Calculated properties

Mn3Ga [Fm-3m] was studied in DFT-r2SCAN, where its 400–700 nm absorption cross section per volume of a sphere in water in the small-particle limit equals 14 μm²/μm³ and its 700–1350 nm absorption cross section per volume of a sphere in water in the small-particle limit equals 8.0 μm²/μm³.

Within DFT-r2SCAN, Nb4 Ta3 Zn1 [P4/mmm, No. 123] is found to have a 400–700 nm absorption cross section per volume of a sphere in water in the small-particle limit of 15 μm²/μm³ and a 700–1350 nm absorption cross section per volume of a sphere in water in the small-particle limit of 4.0 μm²/μm³.

Within DFT-r2SCAN, Li1 P1 Zr1 [I4/mmm, No. 139] is found to have a 400–700 nm absorption cross section per volume of a sphere in water in the small-particle limit of 20 μm²/μm³ and a 700–1350 nm absorption cross section per volume of a sphere in water in the small-particle limit of 5.9 μm²/μm³.

Within DFT-r2SCAN, Sc6Si2TeSe3 [C2/m] is found to have a 400–700 nm absorption cross section per volume of a sphere in water in the small-particle limit of 17 μm²/μm³ and a 700–1350 nm absorption cross section per volume of a sphere in water in the small-particle limit of 7.4 μm²/μm³.

Within r2SCAN+rVV10, Ni5 S2 Si1 [I4/mmm, No. 139] is found to have a 400–700 nm absorption cross section per volume of a sphere in water in the small-particle limit of 20 μm²/μm³ and a 700–1350 nm absorption cross section per volume of a sphere in water in the small-particle limit of 3.8 μm²/μm³.

Within DFT-r2SCAN, Pd1 Y1 [Cmcm, No. 63] is found to have a 400–700 nm absorption cross section per volume of a sphere in water in the small-particle limit of 22 μm²/μm³ and a 700–1350 nm absorption cross section per volume of a sphere in water in the small-particle limit of 7.1 μm²/μm³.

Mg8Ag2Ga [Immm] was studied in DFT-r2SCAN, where its 400–700 nm absorption cross section per volume of a sphere in water in the small-particle limit equals 8.4 μm²/μm³ and its 700–1350 nm absorption cross section per volume of a sphere in water in the small-particle limit equals 3.6 μm²/μm³.

Within DFT-r2SCAN, Nb1 Ru3 Sc2 [Cmmm, No. 65] is found to have a 400–700 nm absorption cross section per volume of a sphere in water in the small-particle limit of 9.1 μm²/μm³ and a 700–1350 nm absorption cross section per volume of a sphere in water in the small-particle limit of 4.9 μm²/μm³.

Within DFT-r2SCAN, BaAuSn3 [I4mm] is found to have a 400–700 nm absorption cross section per volume of a sphere in water in the small-particle limit of 13 μm²/μm³ and a 700–1350 nm absorption cross section per volume of a sphere in water in the small-particle limit of 4.3 μm²/μm³.

Within r2SCAN+rVV10, K1 Te5 Tl1 [Cm, No. 8] is found to have a 400–700 nm absorption cross section per volume of a sphere in water in the small-particle limit of 15 μm²/μm³ and a 700–1350 nm absorption cross section per volume of a sphere in water in the small-particle limit of 3.0 μm²/μm³.

Within DFT-r2SCAN, Cu2 Ga5 La5 [C2/m, No. 12] is found to have a 400–700 nm absorption cross section per volume of a sphere in water in the small-particle limit of 21 μm²/μm³ and a 700–1350 nm absorption cross section per volume of a sphere in water in the small-particle limit of 6.1 μm²/μm³.

SrMgSn3 [I-4m2] was studied in DFT-r2SCAN, where its 400–700 nm absorption cross section per volume of a sphere in water in the small-particle limit equals 8.9 μm²/μm³ and its 700–1350 nm absorption cross section per volume of a sphere in water in the small-particle limit equals 4.1 μm²/μm³.

Within DFT-r2SCAN, V3CoNi4 [I4/mmm] is found to have a 400–700 nm absorption cross section per volume of a sphere in water in the small-particle limit of 8.8 μm²/μm³ and a 700–1350 nm absorption cross section per volume of a sphere in water in the small-particle limit of 2.9 μm²/μm³.

Within DFT-r2SCAN, Ag1 Al2 Ga1 Zn1 [P21/m, No. 11] is found to have a 400–700 nm absorption cross section per volume of a sphere in water in the small-particle limit of 5.4 μm²/μm³ and a 700–1350 nm absorption cross section per volume of a sphere in water in the small-particle limit of 1.6 μm²/μm³.

La4PtIn12 [Im-3m] was studied in DFT-r2SCAN, where its 400–700 nm absorption cross section per volume of a sphere in water in the small-particle limit equals 17 μm²/μm³ and its 700–1350 nm absorption cross section per volume of a sphere in water in the small-particle limit equals 3.8 μm²/μm³.

Mn1 Sc6 Sn2 [P-62m, No. 189] was studied in DFT-r2SCAN, where its 400–700 nm absorption cross section per volume of a sphere in water in the small-particle limit equals 18 μm²/μm³ and its 700–1350 nm absorption cross section per volume of a sphere in water in the small-particle limit equals 6.5 μm²/μm³.

Within DFT-r2SCAN, Cu15 Ga4 Si1 [P4/mmm, No. 123] is found to have a 400–700 nm absorption cross section per volume of a sphere in water in the small-particle limit of 25 μm²/μm³ and a 700–1350 nm absorption cross section per volume of a sphere in water in the small-particle limit of 2.3 μm²/μm³.

Within DFT-r2SCAN, Cu8 Rh1 Zn6 [R-3, No. 148] is found to have a 400–700 nm absorption cross section per volume of a sphere in water in the small-particle limit of 22 μm²/μm³ and a 700–1350 nm absorption cross section per volume of a sphere in water in the small-particle limit of 3.8 μm²/μm³.

Cu1 In1 Y1 Zn1 [F-43m, No. 216] was studied in DFT-r2SCAN, where its 400–700 nm absorption cross section per volume of a sphere in water in the small-particle limit equals 14 μm²/μm³ and its 700–1350 nm absorption cross section per volume of a sphere in water in the small-particle limit equals 5.9 μm²/μm³.

Al1 Se1 Zr2 [Cmcm, No. 63] was studied in DFT-r2SCAN, where its 400–700 nm absorption cross section per volume of a sphere in water in the small-particle limit equals 17 μm²/μm³ and its 700–1350 nm absorption cross section per volume of a sphere in water in the small-particle limit equals 6.3 μm²/μm³.

Within DFT-r2SCAN, Al1 Ni6 Zn1 [P-6m2, No. 187] is found to have a 400–700 nm absorption cross section per volume of a sphere in water in the small-particle limit of 18 μm²/μm³ and a 700–1350 nm absorption cross section per volume of a sphere in water in the small-particle limit of 3.5 μm²/μm³.

Cu1 Zr3 [Imm2, No. 44] was studied in DFT-r2SCAN, where its 400–700 nm absorption cross section per volume of a sphere in water in the small-particle limit equals 14 μm²/μm³ and its 700–1350 nm absorption cross section per volume of a sphere in water in the small-particle limit equals 4.0 μm²/μm³.

Within DFT-r2SCAN, Bi1 Ca1 Pd4 [F-43m, No. 216] is found to have a 400–700 nm absorption cross section per volume of a sphere in water in the small-particle limit of 18 μm²/μm³ and a 700–1350 nm absorption cross section per volume of a sphere in water in the small-particle limit of 5.6 μm²/μm³.

Ag6 Ca1 Mg5 [Immm, No. 71] was studied in DFT-r2SCAN, where its 400–700 nm absorption cross section per volume of a sphere in water in the small-particle limit equals 14 μm²/μm³ and its 700–1350 nm absorption cross section per volume of a sphere in water in the small-particle limit equals 2.0 μm²/μm³.